Calculated properties

1. (0001) face of 4H-SiC with one hydrogen atom bonded to every surface silicon atom, etch step (*C)3Si• + FNO(g) → (*C)3SiF + NO(g) (the dangling bond taking F from FNO), 0.98 nm² cell: HSE06-D3(BJ)//r2SCAN+rVV10 with a CCSD(T) cluster correction (remark: this method missed its lab check on barriers; no saddle was found; on the hexagonally stacked one of this polytype's two terraces; semilocal DFT tends to lower or remove radicals' barriers) overall barrier (largest rise from any state to a later one, desorption included) 0.11 eV
2. N diffusion into the Si-terminated C49-TiSi2(021) surface, axes a < c < b, the most weakly bound atom of an adsorbed layer of 4.9 N atoms/nm² (4 per cell), with the others left on the surface, from its most stable site on the surface to that up to 2.37 Å deep: RPBE on rescaled rev-vdW-DF2 geometries (remark: not checked against measurements; the real surface would probably be partly covered by its own adatoms) overall barrier (without zero-point energy) 1.40 eV
3. 5-coordinated surface site of ScF3 (100), ligand transfer F* + SiHCl(CH3)2 → Cl* + SiHF(CH3)2, which hands Cl to a top Sc atom (originally bonded to 5 F), 1.62 nm² cell: ωB97M-V//r2SCAN+rVV10 (remark: r2SCAN+rVV10 missed its lab check on barriers; a lower path may exist; a more strongly bound state lies off this path) overall barrier (largest rise from any state to a later one, desorption included) 0.71 eV
4. (0001) face of alpha-quartz SiO2 bearing 9.7 fluorine atoms per square nanometer, etch step (*O)2SiF2 + HF(g) + H2O(g) → (*O)SiF3 + *OH + H2O(g) (HF breaking the Si-O back bond, with H2O as the proton's relay), 1.44 nm² cell: r2SCAN+rVV10 (remark: this method missed its lab check on barriers; a barrierless path may exist; a better way to the gas may need less; a state may be no true minimum; the saddle may be that of another motion) overall barrier (largest rise from any state to a later one, desorption included) 0.81 eV